First-principles data

[DFT (PBEsol)] CuAu-ordered GaAs₀.₅P₀.₅: highest zone-centre vibration of the computed cell = 344.2 cm⁻¹, energy of mixing from GaP and GaAs in the F-43m structure = 7.898 meV/atom